We ran r²SCAN+rVV10 on Nb₂CCl₂ in R3̄m, No. 166 and found that its calculated density is 5.60 g/cm^3, its formation energy with respect to competing phases is 97 meV per atom, its E_coh is 5.93 eV/atom and its total DOS at the Fermi energy is 0.32 per eV per atom.

When TlAgCdSe₂ in P3m1, No. 156 is calculated with HSE06, the calculated energy band gap is 0.9 eV.

We ran r²SCAN+rVV10 on La₃SiBr₃ in Pm3̄m, No. 221 and found that its calculated density is 5.05 g/cm^3, its formation energy with respect to competing phases is 63 meV per atom, its E_coh is 4.79 eV/atom and its total DOS at the Fermi energy is 0.40 per eV per atom.

When Ti2TaMo4 in R-3m is calculated with r2SCAN, the width of the photon-energy interval showing hyperbolic behaviour is 0.00 eV, the C* (CIE L*C*h) is 4, the L* is 82, the red–green coordinate a* is 1, the b* is 4 and the lowest plasma energy ħω_p over all polarisations is 4.99 eV.

When La₂O₂(CN₂) in Fmm2, No. 42 is calculated with at 0 K, r²SCAN, the maximum rij^S is 5.06 pm/V, the n³r^S in the optimum orientation is 56.9 pm/V and the max. n³r^S/ε (ε parallel to the field) is 3.30 pm/V.

When Sc₂(SCN)₄S in C2/m, No. 12 is calculated with LDA, the volume is 19 Å^3/atom.

We ran r2SCAN on CdAlSbTe in Pmn2₁, No. 31 and found that its high-frequency dielectric constant ε∞ (r2SCAN) is 8.89.

We ran r²SCAN+rVV10 on UTeO₅ in Imma, No. 74 and found that its magnetic moment is 0.0 μ_B/atom.